Calculated properties

zinc-blende AlSb (100) deposited on cubic KCl (100) by r2SCAN+rVV10 with HSE06 band edges => VBM of AlSb relative to KCl 4.01 eV, CBM of AlSb relative to KCl -1.03 eV
cubic Rb2PtCl6 (111) deposited on cubic Cs2PtCl6 (111) by r2SCAN+rVV10 with HSE06 band edges => VBM of Rb2PtCl6 relative to Cs2PtCl6 0.0764 eV, CBM of Rb2PtCl6 relative to Cs2PtCl6 -0.0630 eV
hexagonal BeO (10-10) deposited on monoclinic Li3TaO4 (010) by r2SCAN+rVV10 with HSE06 band edges => VBM of BeO relative to Li3TaO4 -0.335 eV, CBM of BeO relative to Li3TaO4 3.10 eV
cubic BaF2 (110) deposited on cubic GaSb (110) by r2SCAN+rVV10 with HSE06 band edges => VBM of BaF2 relative to GaSb -6.36 eV, CBM of BaF2 relative to GaSb 1.86 eV
tetragonal LiOH (001) deposited on orthorhombic Sr3GeO (010) by r2SCAN+rVV10 with HSE06 band edges => VBM of LiOH relative to Sr3GeO -5.41 eV, CBM of LiOH relative to Sr3GeO 0.120 eV
P-3m1 MgI2(0001) on F-43m InP(111)B by r2SCAN+rVV10 with HSE06 band edges => VBM of MgI2 relative to InP -2.13 eV, CBM of MgI2 relative to InP 0.629 eV
trigonal BaMg2Sb2 (0001) deposited on cubic YN (100) by r2SCAN+rVV10 with HSE06 band edges => VBM of BaMg2Sb2 relative to YN 0.738 eV, CBM of BaMg2Sb2 relative to YN 0.840 eV
cubic KMgF3 (100) deposited on trigonal Ho2O2Se (0001) by r2SCAN+rVV10 with HSE06 band edges (remark: 4f levels left out) => VBM of KMgF3 relative to Ho2O2Se -4.94 eV, CBM of KMgF3 relative to Ho2O2Se 1.89 eV
trigonal HfS2 (0001) deposited on monoclinic LuNbO4 (22-1) by r2SCAN+rVV10 with HSE06 band edges => VBM of HfS2 relative to LuNbO4 2.05 eV, CBM of HfS2 relative to LuNbO4 -1.31 eV
tetragonal PrOI (001) deposited on rock-salt LiF (100) by r2SCAN+rVV10 with HSE06 band edges (remark: 4f levels left out) => VBM of PrOI relative to LiF 2.92 eV, CBM of PrOI relative to LiF -4.61 eV
hexagonal InN (10-10) deposited on hexagonal YCuO2 (10-10) by r2SCAN+rVV10 with HSE06 band edges => VBM of InN relative to YCuO2 -0.335 eV, CBM of InN relative to YCuO2 -3.58 eV
6H SiC (0001)B deposited on orthorhombic ZnGeN2 (100) by r2SCAN+rVV10 with HSE06 band edges => VBM of SiC relative to ZnGeN2 0.847 eV, CBM of SiC relative to ZnGeN2 0.497 eV